Simulation summary

When a Cr$_{2}$N$_{5}$Zr$_{3}$(100) slab in C2/m, no. 12 (d$_{slab}$ = 8.8 Å) is calculated with DFT-r2SCAN, the density of states within about 0.2 eV of the Fermi level is 0.103 states/eV per atom, the spin polarisation near the Fermi level is -97.06 % and the largest spin moment on one atom is 3.145 μB.
We ran r2SCAN-L on Al$_{3}$Ir in P6$_{3}$/mmc, no. 194 and found that its density of states within about 0.2 eV of the Fermi level is 0.223 states/eV per atom.
When a GeLaPPd(100) slab in P4/nmm, no. 129 (d$_{slab}$ = 8.3 Å) is calculated with DFT-r2SCAN, the mean distance to the nearest neighbour is 2.501 Å, the distance between the film's outermost nuclei is 6.770 Å and the shortest distance between two atoms is 2.317 Å.
We ran optB88-vdW on Si substituting for Ti in 1T-TiS2 in P-3m1 (1 in 9) (remark: doubtful: it includes the strain energy of another functional's geometry) and found that its substitution energy is 3.1 eV.
When an indium substitutional on germanium (In$_{\mathrm{Ge}}$) in GeTe$_{2}$ in I-42d, no. 122 (doped with 25% indium) is calculated with DFT-PBEsol, the theoretical gap between filled and empty levels is 0.000 eV.
We ran DFT-r2SCAN on a neutral Sb vacancy (site 2 of 2) in Ga7As5Sb2 in Cm (42-atom cell, from the pure elements) and found that its formation energy is 2.6 eV.
We ran HSEsol on a BeP$_{2}$(001) slab in P2$_{1}$/c, no. 14 (d$_{slab}$ = 6.9 Å) and found that its theoretical band gap is 1.9 eV.
When the (001) surface of Ca2FeN2 in C2/m (11.2 Å film) is calculated with DFT-PBEsol (remark: not the ground state), the density of states within about 0.2 eV of the Fermi level is 0.294 states/eV per atom, the spin polarisation near the Fermi level is -2.13 % and the largest spin moment on one atom is 1.599 μB.
We ran DFT-r2SCAN on Al$_{2}$N$_{5}$Y$_{3}$ in Immm, no. 71 and found that its highest zone-centre vibration of the computed cell is 711.5 cm⁻¹.
We ran DFT-r2SCAN on the (11-20) surface of Ru3Ir in P-6m2 (8.1 Å film) and found that its work function is 4.5 eV.
When a NiO$_{3}$Sn(0001) slab in R-3, no. 148 (d$_{slab}$ = 9.2 Å) is calculated with MACE-MPA-0 (machine-learned potential), the surface energy is 1.6 J/m².
We ran DFT-r2SCAN on HfNi$_{2}$Si$_{3}$Ti$_{2}$ in Pm, no. 6 and found that its lattice constant a is 4.683 Å, its lattice constant b is 3.697 Å and its lattice constant c is 6.729 Å.
When Ba$_{2}$ClN in R-3m, no. 166 is calculated with DFT-r2SCAN, the theoretical widest gap near the Fermi level is 1.263 eV and the theoretical gap between filled and empty levels is 1.263 eV.
When a FePt$_{2}$W(110) slab in P4/mmm, no. 123 (d$_{slab}$ = 3.8 Å) is calculated with r2SCAN+rVV10, the density of states within about 0.2 eV of the Fermi level is 0.693 states/eV per atom and the largest spin moment on one atom is 3.358 μB.
We ran DFT-PBEsol on Ir$_{2}$Mg$_{6}$Rh in P-3m1, no. 164 and found that its lowest optical phonon at the zone centre (negative if imaginary) is 67.77 cm⁻¹.
When a (010)-oriented slab of ordered InP$_{0.8}$Sb$_{0.2}$ (~11 Å thick ({110} of the parent cubic lattice)) is calculated with HSEsol, the ionization potential is 5.0 eV.